We ran HSE06 hybrid DFT on LaSb2O4Cl (P4/mmm, No. 123) and found that its calculated smallest valence-to-conduction band gap at the same k-point is 2.410 eV.